DFT results

| formula | case | theory | remark | quadrupole coupling C_Q of ⁷¹Ga [MHz] |
|---|---|---|---|---|
| low-density amorphous structure of InGaZnO4 at 5.53 grams per cubic centimetre | Ga atom (bonded to 4 O; 2.91 Å from the defect) at an O vacancy holding one H (charge -1; as H on metal; the missing O was bonded to 2 In and 1 Ga; nearest metals Ga at 2.0 Å, In at 2.6 Å, In at 2.9 Å, Ga at 2.9 Å and Zn at 3.3 Å) | HSE06 on r2SCAN geometries | such values missed their lab check; a learned potential made the glass; metals trap two of the electrons, and in HSE06 such forms are almost never as stable as charge +1 | 13.7 |